Computed values

DFT (r2SCAN) run on Ba2Sr2Au4As3P (C2) finished: formation energy from the elements = -1.0 eV/atom
MS-B86bl run on ordered Zn0.5Cd0.5SnSCl2 (C2/m) (remark: doubtful: it includes the strain energy of another functional's geometry) finished: formation energy from the elements = -0.7 eV/atom
DFT (LDA) run on ordered Sn0.4Ge0.3Si0.3 (Imm2) finished: formation energy from the elements = 0.1 eV/atom
SevenNet-l3i5+D3(BJ) (machine-learned potential) run on HfP2O6F2 (P-3m1) finished: formation energy from the elements = -2.8 eV/atom
SevenNet-0 (machine-learned potential) run on Sr2Rh3AgSb4 (P-4m2) finished: formation energy from the elements = -0.7 eV/atom
DFT (PBEsol) run on ordered Hf0.5Ti0.5Zr2Ga2 (P4/m) finished: formation energy from the elements = -0.6 eV/atom
DFT (PBEsol) run on ordered In0.5Ga0.5S0.5Se0.5 (Pmn21) finished: formation energy from the elements = -0.5 eV/atom
hybrid DFT (HSE06) run on MgAsTe2Br (C2/m) finished: formation energy from the elements = -0.6 eV/atom
r²SCAN+D3(BJ)-ATM run on Sr2ZnPBi (Cmc21) finished: formation energy from the elements = -1.0 eV/atom
PET-MAD-S 1.6 (machine-learned potential) run on Ga2SeS4 (I4/m) finished: formation energy from the elements = -0.5 eV/atom
DFT (PBEsol) run on CuAgSi4P6 (Cm) finished: formation energy from the elements = -0.2 eV/atom
MACE-MPA-0 (machine-learned potential) run on Hf2ZrO (C2) finished: formation energy from the elements = -1.4 eV/atom